Calculated properties

compound	case	method	remark	sublimation energy at 0 K without ZPE [kJ mol⁻¹]	ΔH_sub(298 K) estimated as ΔE_static − 2RT [kJ mol⁻¹]	D4 London dispersion contribution to the sublimation energy (no vibrations) [kJ mol⁻¹]
solid Mo(C11H19N2)2(NtBu)2 (C11H19N2 has SMILES CC(C)(C)c1cc(C(C)(C)C)[n-]n1)	P21/c molecular crystal with 4 formula units in the primitive unit cell	r²SCAN-D4//rev-vdW-DF2	the same calculation in rev-vdW-DF2 missed its lab check on differences between like compounds	130.0	125.0	102.2
solid C12H28GeN2S3 (SMILES CN(C)CC(C)(C)[S][Ge]1([S-])[S]C(C)(C)C[N+]1(C)C)	P21/c molecular crystal with 4 formula units in the primitive unit cell	r²SCAN-D4//rev-vdW-DF2	the same calculation in rev-vdW-DF2 missed its lab check on differences between like compounds	124.6	119.6	75.2